With r2SCAN, we obtain for the (112) facet of WCoB (space group Pnma, No. 62) (no spin) a surface energy γ of 3.49 J/m².